DFT results

K3Cr4F12 (R-3m) | r2SCAN+U | formation enthalpy: -2.92 eV per atom
RbMnS2 (C2/m) | PBE | maximum atomic magnetic moment μ_max: 3.39 Bohr magnetons | magnetization: 0.00 T | absolute spin polarisation at the Fermi level: 0.0 % | energy gain of the FM state over the most stable alternative spin configuration: -111 meV per magnetic atom
scandium(III) fluoride (Pnma) | HSE06 | theoretical energy gap: 8.34 eV
CsReCl4 (C2/c) | r2SCAN+rVV10 | total magnetic moment per atom: 0.00 μ_B/atom